DFT results

Within r²SCAN ΔSCF on r²SCAN+rVV10 geometries, a C atom (in C8H8O2Ru; bonded to O and Ru; one of 2 alike) of the adsorbed product of the step Ru(chd)(CO)3 → Ru(chd)(CO)2* + CO (chd = 1,3-cyclohexadiene) on α-cristobalite SiO2(101) slab with single (Q3) silanols at a coverage of 4.9 nm⁻² (coverage 0.61 per nm²) (remark: its lab check passed, but had no case like this; the product may have lower forms) is found to have a C 1s binding energy (referenced to the vacuum level of the adsorbate-free surface, calibrated to one measured line) of 292.08 eV.
An O atom (bonded to 1 In, 1 Ga and 1 Zn; 2.68 Å from the defect) at an O vacancy holding one H (charge +1; as H on metal; the missing O was bonded to 3 In and 1 Zn; nearest metals Zn at 1.8 Å, In at 2.2 Å, In at 2.4 Å, In at 2.6 Å and In at 3.2 Å) in a-In–Ga–Zn–O with cation ratio In:Ga:Zn = 2:1:2 was studied in HSE06 on r²SCAN geometries (remark: such values missed their lab check; a learned potential made the glass), where its ¹⁷O QCC (C_Q) equals 5.17 MHz.
Within r2SCAN, wurtzite Al0.75Sc0.25N with Be on 6.25% of the cation sites and compensating vacancies on 2.08% of the N sites (stress-free, one quasi-random Al33Sc12Be3N47 cell) is found to have an ε11^S (static, ⊥ c) of 9.55 and an ε∥(0) for E ∥ c at fixed strain of 11.77.
bcc W ((001) top surface, current along [100], single crystal with fully diffuse surfaces) was studied in r²SCAN + a Boltzmann size-effect model (remark: not checked against measurements), where its electrical resistivity at T = 295 K for a square cross-section interconnect line with 5 nm width equals 24.6 μΩ·cm, its electrical resistivity at T = 295 K for a square cross-section interconnect line with 10 nm width equals 15.2 μΩ·cm and its electrical resistivity at T = 295 K for a square cross-section interconnect line with 20 nm width equals 10.1 μΩ·cm.
Al(CH3)3 adsorbed on Al/Ir-terminated IrAl(110) was studied in r²SCAN+rVV10//rev-vdW-DF2 (remark: the same calculation in rev-vdW-DF2 missed its lab check on binding energies; a bond is so stretched that an adsorbate may be little more than its pieces; some starts fell apart, so it may be short-lived), where its Gibbs adsorption energy within the harmonic approximation at 200 °C and 10 Pa equals -0.72 eV, its Gibbs adsorption energy within the harmonic approximation at 300 °C and 10 Pa equals -0.46 eV and its Gibbs adsorption energy within the harmonic approximation at 400 °C and 10 Pa equals -0.19 eV.
Within r²SCAN + a Boltzmann size-effect model, L12 Pt3Ag (Pm-3m) ((111) top surface, current along [10-1], single crystal with fully diffuse surfaces) (remark: not checked against measurements; its bulk resistivity comes from a calculation that missed its lab check) is found to have an electrical resistivity as a 5 nm thin film at 295 K of 14.1 μΩ·cm, an electrical resistivity as a 10 nm thin film at 295 K of 11.9 μΩ·cm and an electrical resistivity as a 20 nm thin film at 295 K of 10.6 μΩ·cm.
Within rev-vdW-DF2 with spin-orbit coupling, 4-layer WS2 with mixed 3R/2H stacking (AbA BcB CbC AcA) (sites lettered from the bottom, anions in capitals) (remark: not checked against measurements) is found to have a change in average atomic-site electrostatic potential from layer 1 to layer 2 (numbered from the bottom up) of -51.8 mV, a change in average atomic-site electrostatic potential from layer 2 to layer 3 (numbered from the bottom up) of 0.0 mV and a change in average atomic-site electrostatic potential from layer 3 to layer 4 (numbered from the bottom up) of 51.8 mV.
Within HSE06-D3(BJ) on r²SCAN+rVV10 geometries, a bilayer of WSSe (S-W-Se from the bottom) on WSe2 midway between AbA BcB and AbA CaC stacking (sites lettered from the bottom, anions in capitals, strained to a common lattice) (remark: not checked against measurements; sensitive to the layer spacing, which this method didn't relax) is found to have a ΔE relative to AbA BcB stacking of 34.38 meV per unit cell.
The reaction HfCl4 → HfCl3* + Cl* at a full inhibitor layer of 3-hexyne (bound by hexyne → C6H9* + ½ H2; 2.7 per nm²) on bare Cu(111) (1.48 nm² cell) was studied in optB88-vdW//r²SCAN+rVV10 (remark: not checked against measurements; the inhibitors move aside, over an unknown barrier), where its TS energy relative to separated reactants equals -0.44 eV, its ETS − EIS, with the adsorbed state as initial state (IS) equals 0.45 eV, its ΔETS, inhibited minus uninhibited surface, each at its best site equals 0.26 eV and its E(adsorbed products) − E(separated reactants) equals -0.53 eV.
Within HSE06 on r²SCAN geometries, Cu diffusing interstitially in niobium nitride (Nb2N) (P-31m, No. 162) (remark: not checked against measurements; a hybrid on so coarse a k-mesh is unreliable in a metal) is found to have a migration barrier within the (001) plane of 1.34 eV.
Within scalar-relativistic r²SCAN, a single gas-phase pair of neutral Na and Se atoms (lowest electronic state found, spin-unrestricted) is found to have an expectation value of the total spin-squared operator S² at r = 1.1 Å of 0.76, an expectation value of the total spin-squared operator S² at r = 1.2 Å of 0.76, an expectation value of the total spin-squared operator S² at r = 1.3 Å of 0.76, an expectation value of the total spin-squared operator S² at r = 1.4 Å of 0.75, an expectation value of the total spin-squared operator S² at r = 1.5 Å of 0.75 and an expectation value of the total spin-squared operator S² at r = 1.6 Å of 0.75.
The reaction B-O + HF → B-F + H-O of one molecule with one B-O bond in BPSG oxide with atomic ratios B/Si = 3/14 and P/Si = 2/14 (simulation cell Si28B6P4O75) (at one 1.36 Å bond picked for a low transition state, with the attacked B bonded to 3 O, and the leaving O to 1 B and 1 Si at an angle of 139° to the bond) was studied in r²SCAN on r²SCAN+rVV10 geometries (remark: the same calculation in r2SCAN+rVV10 missed its lab check on reaction energies; the glass is a bond-switching model; the attacked bond doesn't fully break), where its reaction energy relative to the gas-phase molecule and the pristine glass (negative = exothermic) equals -0.18 eV.